{"formula": "hydroxylated anatase TiO2(001), with 4.7 terminal OH per nm²", "case": "reaction O-Ti(OtBu)3* + H2O → O-Ti(OH)(OtBu)2* + tBuOH (co-reactant's ligand exchange; following O-H* + Ti(OtBu)4 → O-Ti(OtBu)3* + tBuOH; the grafted Ti is bonded to one O and one OH of the surface), 1.28 nm² cell", "xc": "r²SCAN+rVV10", "lower bound on the transition state's imaginary frequency [cm-1]": 186}
{"formula": "α-quartz SiO₂(0001) with 9.7 geminal silanols per nm²", "case": "reaction O-H* + InMe3 → O-InMe2* + CH4 (first ligand exchange), 1.44 nm² surface cell", "xc": "rev-vdW-DF2//r²SCAN+rVV10", "remark": "not checked against measurements", "adsorption energy before reaction (negative if bound) [eV]": -0.57, "reaction energy (from the separated reactants to the separated products) [eV]": -1.88, "reaction energy (from the separated reactants to the adsorbed products, before desorption) [eV]": -2.02, "desorption energy of the gaseous product [eV]": 0.14}
{"formula": "orthorhombic (oIII, Pca2_1) ZrO₂ with 1.56% of its oxygen sites left vacant without charge compensation", "case": "biaxially strained (-2%) (001) film, Zr₃₂O₆₃ cell, single-domain polarization reversal passing through the tetragonal phase", "xc": "DFT (LDA)", "remark": "not checked against measurements", "switching barrier [meV per formula unit]": 36.8, "energy of the reversed state relative to the start, with the dopants left in place [meV per formula unit]": 0.2, "spontaneous polarization (half the charge switched along c) [μC/cm²]": 62.7}
{"formula": "TiB2", "sg": "P6/mmm", "case": "Ge on B's site", "xc": "DFT-r2SCAN", "Bader charge of Ge [e]": -0.78, "magnetic moment of Ge [μB]": 0, "relaxation volume [Å³]": 11.6, "shortest Ge-B distance [Å]": 1.94, "shortest Ge-Ti distance [Å]": 2.46}
{"formula": "wurtzite AlN", "sg": "P63mc", "case": "Ti on Al's site, charge 0, spin 1/2, about Cs symmetry, nucleus: N with 3 Al at 1.87 to 1.90 Å and 1 Ti at 1.96 Å, 1.96 Å from the atom with the most spin", "xc": "PBEsol on HSE06 geometries", "isotropic ¹⁴N hyperfine coupling a [MHz]": -2.60, "axial ¹⁴N hyperfine coupling b (A∥ = a + 2b) [MHz]": -0.31, "quadrupole coupling eQVzz/h of ¹⁴N [MHz]": -0.75, "net spin on the atom (in its Voronoi cell) [electrons]": 0.003}
{"formula": "bare RuAl(110)", "case": "surface Al atom (bonded to 6 Ru and 3 Al, and to C of the adsorbate; 0.1 Å below the adsorbate-free surface's top heavy atom) beside intact adsorbed phenol, coverage 1.00 per nm²", "xc": "r²SCAN on r²SCAN+rVV10 geometries", "Bader charge of Al (ground state) [e]": 1.95, "Bader charge of Al (with the core hole, counting its charge) [e]": 0.60}
{"formula": "amorphous In-Ga-Zn oxide (In:Ga:Zn = 3:2:1)", "case": "O atom (bonded to 2 In, 1 Ga and 1 Zn at 1.89 to 2.49 Å), defect-free, quenched sample 3", "xc": "LAK on r²SCAN geometries", "remark": "such values missed their lab check; a learned potential made the glass; the sign means little, as η is near 1", "quadrupole coupling C_Q of ¹⁷O [MHz]": -2.28}
{"formula": "pristine (001) facet of m-HfO₂", "case": "Hf atom (bonded to 4 Cl, and to 2 O of the surface) of intact adsorbed HfCl4, surface coverage 0.95 nm⁻²", "xc": "HSE06 ΔSCF on r²SCAN+rVV10 geometries", "remark": "its lab check passed, but had no case like this; the surface is metastable, as it has a lower form; partly dissociated, with a bond stretched by over 18%; a bond of the surface opens; less sure for a transition metal in a compound", "core-level Hf 4f7/2 binding-energy shift (relative to the substrate's own line) [eV]": 0.31}
{"formula": "HI* → H* + I* on CH₂CHCH₂-precovered Ir(111) (2.9 CH₂CHCH₂/nm²)", "case": "surface cell area 1.03 nm²", "xc": "harmonic transition-state theory on r²SCAN+rVV10//rev-vdW-DF2", "remark": "the same calculation in rev-vdW-DF2 missed its lab check on clean surfaces' barriers; no saddle, as the path falls straight to the products", "log10 of the backward rate constant in s⁻¹ (300 °C, per site at unit coverages)": -3.4}
{"formula": "osmium", "sg": "P6₃/mmc, No. 194", "case": "vacancy-mediated titanium diffusion, substitutional on the Os site, paired with V_Os", "xc": "DFT-r2SCAN", "Bader charge of Ti (in the lowest state) [e]": 1.53, "magnetic moment of Ti (in the lowest state) [μB]": 0, "relaxation volume (in the lowest state) [Å³]": -2.7, "shortest Ti-Os distance (in the lowest state) [Å]": 2.65}
{"formula": "amorphous ZrSiO4", "case": "reaction Si-O + H2 → Si-H + H-O of one molecule with one Si-O bond, at one 1.61 Å bond picked for a low transition state, with the attacked Si bonded to 4 O, and the leaving O to 1 Si and 1 Zr at an angle of 126° to the bond", "xc": "transition-state theory on r²SCAN+rVV10", "remark": "not checked against measurements; a learned potential made the glass; other bonds change too; rough, as the saddle's unstable mode wasn't resolved; the attacked bond doesn't fully break; no tunnelling or back reaction", "log10 of the prefactor in s⁻¹ (including the zero-point term, 25 °C)": 9.8, "log10 of the prefactor in s⁻¹ (including the zero-point term, 400 °C)": 10.4, "log10 of the prefactor in s⁻¹ (including the zero-point term, 900 °C)": 10.5}
{"formula": "zero-bias junction of FE Hf₀.₅Zr₀.₅O₂(001) (Pca2_1) with O-terminated IrO₂(100) on both sides", "case": "8 cation planes thick, ordered alloy, rutile IrO2 strained to fit the film, abrupt single-domain model, polarization counted from cubic fluorite, with 1/2 O removed for each outermost cation at its top interface, polarized toward the top interface", "xc": "PBEsol with a finer k-mesh on r²SCAN+rVV10 geometries", "remark": "not checked against measurements; an electrode reconstructed; the film became distorted at an interface; the reference film became distorted at an interface; includes any change in the interface's reconstruction", "energy change from the stoichiometric interface (relative to O2 at 0 K, uncorrected) [eV per O removed]": 2.92}
{"formula": "wurtzite gallium(III) nitride", "case": "interstitial nitrogen neighboring an iron dopant on a gallium site, charge 0, spin 2, about Cs symmetry, nucleus: Fe with 5 N at 1.77 to 2.06 Å, part of the defect and with the most spin", "xc": "PBEsol on HSE06 geometries", "remark": "transition-metal guests' couplings missed their lab check; the orbital term is left out, and may be large", "isotropic ⁵⁷Fe hyperfine coupling a [MHz]": -11.0, "axial ⁵⁷Fe hyperfine coupling b (A∥ = a + 2b) [MHz]": -3.96}
{"formula": "polar orthorhombic (Pca21) HfO2 with Al on 6.25% of the cation sites and Mo on 3.12% of the cation sites", "case": "stress-free, one quasi-random Hf29Al2MoO64 cell", "xc": "r²SCAN+rVV10", "effective coordination number of O": 3.3, "mean bond length of O [Å]": 2.102}
{"formula": "SnSSe/SnSe₂ van der Waals bilayer sliding from AbC AbC to AbC BcA stacking, upper SnSSe layer with Se facing SnSe₂, S facing vacuum and Sn in between", "case": "sites labeled bottom to top, uppercase for anions and lowercase for cations, strained to the same lattice parameter", "xc": "HSE06-D3(BJ) on r²SCAN+rVV10 geometries", "remark": "not checked against measurements", "change in the electrostatic potential step (vacuum above minus below) [mV]": -0.5, "switchable 2D polarization (half the magnitude of the change in the vertical dipole per area) [pC/m]": 0.002}
{"formula": "2H-MoSe₂:I (P63/mmc, [I] = 3.2×10²⁰ cm⁻³, 1% of Se sites)", "case": "bulk layered compound, periodic impurities in the neutral charge state, lattice vectors from r2SCAN+rVV10 before doping, SOC off", "xc": "TASK on r²SCAN+rVV10 geometries", "remark": "not checked against measurements; its carriers are neither clearly free nor bound", "magnetic moment per dopant [μB]": 0.93, "magnetic moment on I [μB]": 0.03, "magnetic moment on I's neighbors [μB]": 0.82}
{"formula": "a-Zr₂Al₂O₇", "case": "one H2 molecule, at one cell's bottleneck, in a ring of 3 Al, 1 Zr and 4 O atoms, centred 1.64 Å from the nearest atom of the undisturbed glass, closest contact H to O 1.76 Å, at the transition state", "xc": "r²SCAN+rVV10", "remark": "a learned potential made the glass; for the intact gas, which may also react with the glass; a lower path may be missing", "harmonic wavenumber of the guest with the glass held still (highest mode) [cm-1]": 4000, "harmonic wavenumber of the guest with the glass held still (2nd highest mode) [cm-1]": 1400, "harmonic wavenumber of the guest with the glass held still (3rd highest mode) [cm-1]": 1130, "harmonic wavenumber of the guest with the glass held still (4th highest mode) [cm-1]": 750, "harmonic wavenumber of the guest with the glass held still (5th highest mode) [cm-1]": 650}
{"formula": "the reaction Ni(CH2CHCH2)(Cp)* → Ni(Cp)* + CH2CHCH2* on Al/Ni-terminated NiAl(110) precovered with 12.8 Al per nm²", "case": "0.94 nm² cell", "xc": "rev-vdW-DF2", "remark": "this method missed its lab check on clean surfaces' barriers; the surface itself rearranges; the barrier may be far too high, as the path may not begin at the reactant's lowest pose", "activation barrier from the adsorbed reactant [eV]": 1.57}
{"formula": "bare GaP(110)", "case": "etch step (*P)2(*PF)GaF → the surface without it + GaF(g) (GaF leaving; once the site has reacted with 1 F2), 1.25 nm² cell", "xc": "r²SCAN+rVV10", "remark": "a structure isn't fully relaxed; it's only for a move to another site; its electronic state is in doubt; the saddle may be that of another motion", "Bader charge of the reacting Ga atom at the transition state [e]": 0.99}
{"formula": "a-InGaZnO₄ surface at a coverage of 6.9 OH/nm²", "case": "band of the bend of OH bonded to two Zn (the lower in wavenumber of 2 such; one mode per cell) at the reacting site before the step O-H* + O-SiH2(NHtBu)* → (O)2SiH2* + tBuNH2 (earlier: SiH2(NHtBu)2 binds at O-H and loses NHtBu as tBuNH2), cell area 1.2 nm²", "xc": "DFT-PBEsol", "remark": "not checked against measurements; one small patch, and a learned potential made the glass; less sure, as it couples to atoms that were held", "infrared intensity (per cell, field normal to the surface) [km/mol]": 2.9}
{"formula": "4H-SiC(0001), with one H on each top Si atom", "case": "etch step (*C)SiH3 + H(g) → *C• + SiH4(g) (H• breaking the last Si-C back bond, from the Si side; once the site has reacted with 2 H2), 0.98 nm² cell", "xc": "HSE06-D3(BJ)//r²SCAN+rVV10", "remark": "may include the relief of strain in an etched pit; on the hexagonally stacked one of this polytype's two terraces", "calculated gap of the thin slab with its surface states (after the step, with any gaseous product gone) [eV]": 2.13, "highest occupied level of the slab (after the step, with any gaseous product gone, relative to vacuum) [eV]": -6.39, "lowest unoccupied level of the slab (after the step, with any gaseous product gone, relative to vacuum) [eV]": -4.26}
{"formula": "pristine β-Ga₂O₃(010)", "case": "surface Ga atom (bonded to 4 O, and to C of the adsorbate; 0.3 Å above the adsorbate-free surface's top heavy atom) beside reacted hexafluorobutadiene (split into F (on Ga) and C4F5 (on Ga and O)), surface coverage 0.73 nm⁻²", "xc": "HSE06 ΔSCF on r²SCAN+rVV10 geometries", "remark": "its lab check passed, but had no case like this; the surface is metastable, as it has a lower form; its calibration, in a metal, may not carry over; other products may be lower", "core-level Ga 2p3/2 binding energy (from the vacuum level of the adsorbate-free surface, calibrated to one measured line) [eV]": 1123.63}
{"formula": "Pd₃Be", "sg": "Cmcm, No. 63", "xc": "DFT-r2SCAN", "remark": "not checked against measurements", "electron-phonon coupling constant λ": 0.142, "transport electron-phonon coupling constant λ_tr (along a)": 0.129, "transport electron-phonon coupling constant λ_tr (along b)": 0.137, "transport electron-phonon coupling constant λ_tr (along c)": 0.151, "logarithmic average phonon energy ω_log [meV]": 14.2}
{"formula": "gaseous MgH(NEt2)", "case": "name: (diethylamido)hydridomagnesium", "xc": "ωB97M-V without VV10//ωB97X-D3(BJ)", "dipole moment [D]": 1.00}